First-principles data

According to r2SCAN+rVV10, Bi_Ru in CsCl-type RuAl (substituted fraction x = 1/16) has an average DOS within approximately ±0.4 eV of the Fermi level of 0.557 states/eV per atom. According to HSE06 hybrid DFT, rhombohedral Ba₃La₃YO₉ [R3] has a formation energy of -3.21 eV per atom. According to r2SCAN meta-GGA, a (112̄0)-oriented surface of hexagonal CsY₂TlSe₄ [P6̄m2] (8.3 Å thick layer) has an ionization energy of 4.63 eV. At the DFT (PBEsol) level, SrZrSe3 [Pnma] shows a formation energy of -1.63 eV per atom. According to DFT-LDA, P_Se (site 2 of 5) in monoclinic ordered Cd₀.₈₇₅Zn₀.₁₂₅Se₀.₆₂₅Te₀.₃₇₅ [Pm] (substituted fraction x = 1/10) (remark: doubtful: the moment doesn't fit the electron count, so bands are partly filled on this k-mesh) has a M_tot per cell of 0.509 μ_B and a largest atomic spin magnetic moment of 0.192 μ_B. At the DFT (PBEsol) level, P_C (next to 6 Zr) in trigonal ordered Hf₁.₅Zr₁.₅CN₂ [P3m1] (substituted fraction x = 1/6) shows an average DOS within approximately ±0.4 eV of the Fermi level of 0.271 states/eV per atom. At the DFT (PBEsol) level, neutral V_In in monoclinic InGa₄AlAs₆ [Pm] (48 atoms per supercell, pure elements as reference) shows a ΔEf of 2.74 eV. At the DFT (PBEsol) level, a (1 1 0)-oriented surface of tetragonal ordered Hf₀.₅Zr₂.₅In₂ [P4/mmm] (6.6 Å thick layer) shows a workfunction of 3.92 eV.